{"compound": "Cu₂LaSbSn(110) slab", "space_group": "P4/nmm", "system": "6.6 Å film", "method": "r²SCAN+SOC", "electronic density of states near the Fermi level (within about 0.2 eV) [states/eV per atom]": 0.338}